Calculated properties

PBEsol gives the (110) surface of CdSnBi2 (space group I-42d) (4.7 Å film) an ionization potential of 4.62 eV.
HISS gives a (001)-oriented tetragonal NpS2 surface (space group P4/nmm) (thickness t = 22.4 Å) a largest spin moment on one atom of 3.606 μB.
HSE06 gives the (110) surface of Sr2MgZn (space group Fm-3m) (5.6 Å film) a calculated band gap of 0.00 eV.
r2SCAN predicts that monoclinic Ta2AlLuO8 (space group P2) (remark: doubtful: the cell and its end members may not have kept one structure) has an energy of mixing from LuTaO4 and AlTaO4 in the P2/c structure of 58.25 meV/atom.
r2SCAN gives monoclinic VAgBaTe3 (space group P21/m) a shortest distance between two atoms of 2.770 Å.
PBEsol gives the neutral Ni(Ta) defect (site 2 of 2) in hexagonal NiTa3S6 (space group P6322) (calculated in a cell of 40 atoms) a density of states within about 0.4 eV of the Fermi level of 0.520 states/eV per atom, a spin polarisation near the Fermi level of 0.00 %, a net spin moment of the cell of 3.23 μB and a largest spin moment on one atom of 0.728 μB.
HSE12 gives a (11-20)-oriented trigonal Zn2KRbP2 surface (space group P-3m1) (thickness t = 6.1 Å) a calculated band gap of 2.08 eV.
PBEsol predicts that a (100)-oriented tetragonal InZrSc2 surface (space group I-4m2) (thickness t = 8.7 Å) has a work function of 3.57 eV.
PBEsol predicts that orthorhombic Zn2SSe (space group Pmc21) has a static permittivity of 9.5.
GW (G0W0@r2SCAN) predicts that orthorhombic PdCaO3 (space group Cmcm) has a calculated widest gap near the Fermi level of 2.088 eV and a calculated gap between filled and empty levels of 2.088 eV.
vdW-DF2 gives the neutral Al(Ga) defect (site 1 of 4) in orthorhombic Al3Ga5Sb8 (space group Cmm2) (calculated in a cell of 32 atoms) a calculated widest gap near the Fermi level of 0.336 eV and a calculated gap between filled and empty levels of 0.336 eV.
r2SCAN gives tetragonal YOCl (space group P4/nmm) a calculated smallest direct gap of 5.609 eV.